Computed values

Ac3GeSe2(010) (No. 71)
functional: r2SCAN
vacuum work function: 2.4 eV